At the r2SCAN + spin-orbit coupling + Boltzmann transport with a constant mean free path level, Sc3Cu4Ge4 (Immm) (r2SCAN structure, axes a < b < c) (remark: not checked against measurements) shows a transverse orbital magnetoresistance Δρ/ρ (averaged over three axes, with field times mean free path at 100 T nm) of 1.2 %, a transverse orbital magnetoresistance Δρ/ρ (averaged over three axes, with field times mean free path at 1000 T nm) of 33 %, a longitudinal orbital magnetoresistance Δρ/ρ (averaged over three axes, with field times mean free path at 100 T nm) of 0.44 % and a longitudinal orbital magnetoresistance Δρ/ρ (averaged over three axes, with field times mean free path at 1000 T nm) of 7.6 %.
At the HSE06 level, GeO2/Ge(001) interface with a nearby oxygen vacancy (0.1 Å from interface 2 in a-GeO2, coordinated by 2 Ge) (remark: one site in one model) shows a net spin moment (charge state 0) of 0.00 μB and a shortest distance across the vacancy, Ge-Ge (charge state 0) of 2.47 Å.
At the r2SCAN+rVV10 level, single V adatom on a free-standing h-BN monolayer containing a single N vacancy (as adsorbed, incident from above) shows a Bader charge of V of 0.60 e, a Hirshfeld moment of V of 3.17 μB, a net spin moment of 4 μB and a shortest V-B distance of 2.10 Å.
At the ωB97M(2)//PBE0-D3(BJ) level, the gas-phase reaction ZrCl3(NiPr2) → ZrCl3(NHiPr) + propene (remark: not checked against measurements) shows a reaction enthalpy at 298 K of 86.3 kJ/mol.
According to PBEsol + transition-state theory with r2SCAN vibrations, PdAl (P213) (0.2 at.% excess Pd) (remark: the same calculation in r2SCAN missed its lab check on diffusion in compounds) has a Arrhenius activation energy at 300 °C of the net-transport (not tracer) diffusivity of whole formula units of 2.11 eV, a log10 of the net-transport (not tracer) diffusivity of whole formula units in cm²/s at 100 °C of -33.0, a log10 of the net-transport (not tracer) diffusivity of whole formula units in cm²/s at 300 °C of -23.0 and a log10 of the net-transport (not tracer) diffusivity of whole formula units in cm²/s at 400 °C of -20.3.
At the optB88-vdW//rev-vdW-DF2 level, the reaction Al(acac)* → Al* + acac* on Al-terminated RuAl(100) (acac: acetylacetonate) (remark: this method puts whole depositions too far uphill) shows a reaction energy (each species adsorbed separately) of 1.02 eV.
At the ωB97M(2)//PBE0-D3(BJ) level, the gas-phase reaction Mo(OMe)6 + H2O → Mo(OH)(OMe)5 + MeOH (remark: not checked against measurements; the barrier from the reactants' complex may be much higher) shows an activation enthalpy at 298 K (one step, from separated reactants) of 58.0 kJ/mol.
At the PBE0-D3(BJ) level, the gas-phase reaction ZnMe(Me-amd) → ZnMe + Me-amd (Me-amd: N,N'-dimethylacetamidinato) (remark: not checked against measurements) shows a bond dissociation enthalpy at 298 K of 339.6 kJ/mol and a reaction entropy at 298 K and 1 bar of 153 J/(mol K).
At the rev-vdW-DF2//r2SCAN+rVV10 level, the removal of one surface atom as SiBr4(g) on initially bare Si0.5Ge0.5(100), with buckled dimers (p(2×2)), after adsorbing 8.2 Br per nm² (1.23 nm² cell) (remark: not checked against measurements; a rebuilt layer, which a real surface needn't reach; an upper bound; one random arrangement of the alloy) shows a removal energy (at the easiest site found, with any ligands taken from the surface) of 1.93 eV.
According to r2SCAN+rVV10, the reaction Si3H8 → SiH(SiH3)2* + H* (opening one of the surface's Si-Si bonds) on dimerized Si(100)-(2×1) surface saturated with one H atom per dimer atom (in-plane cell area 1.18 nm²) (remark: not checked against measurements) has a reaction energy (from the separated reactants to the adsorbed products) of -0.43 eV.
At the r2SCAN+rVV10 level, monoclinic (P21/c) Hf0.5Zr0.5O2 with Lu on 18.8% of the cation sites and compensating vacancies on 4.69% of the O sites (stress-free, one quasi-random Hf13Zr13Lu6O61 cell) (remark: the monoclinic phase is strongly distorted) shows a density of 8.147 g/cm³ and an effective polar phonon frequency of 332 cm-1.
At the r2SCAN-D4//PBE0-D3(BJ) level, the gas-phase reaction SeH(OiPr) → Se + iPrOH (remark: not checked against measurements) shows a reaction enthalpy at 298 K of 104.0 kJ/mol.